## InTe, sheet, on the lattice of InSe
DFT (PBEsol) results
electron affinity: 3.74 eV

## CaPbSn2O6 [P4/mmm, no. 123]
MACE-MPA-0 (machine-learned potential) results
remark: without LO-TO splitting
highest-frequency Γ mode without LO–TO splitting: 752 1/cm

## Ga2Al4AsPSb4 [P3m1, no. 156], (0001) biaxial strain, ε = -0.8%
DFT (PBE) results
a-axis lattice constant: 4.225 Å
unit-cell parameter c: 20.97 Å
crystallographic density D_x: 4.305 g/cm³
average nearest-neighbor distance: 2.552 Å
shortest bond length from As to its first coordination sphere: 2.495 Å
largest As–ligand distance in the first coordination shell: 2.550 Å

## BaSrRuTiO6 [I-4m2, no. 119]
DFT-LDA results
average DOS within approximately ±0.4 eV of the Fermi level: 0.389 states/eV per atom
spin polarization near E_F: -23.24 %
highest spin moment of any atom: 1.106 μB

## Ge2NbAsTe5 [P3m1, no. 156]
optB88-vdW results
V/N: 28.9 Å³/atom

## Ni7Au [P4/mmm, no. 123], (001) biaxial strain, ε = -4.5%
DFT (PBE) results
net magnetic moment μ: 0.49 μB/atom

## CdMn3S4 [P-3m1], at 1.5 GPa
DFT (PBE) results
net magnetic moment μ: 0.62 μB/atom

## HfZrSe4 [R-3m, no. 166]
DFT (PBEsol) results
a-axis lattice constant: 4.947 Å
unit-cell parameter c: 17.87 Å
crystallographic density D_x: 7.704 g/cm³
average nearest-neighbor distance: 2.662 Å
min. NN distance for Zr: 2.681 Å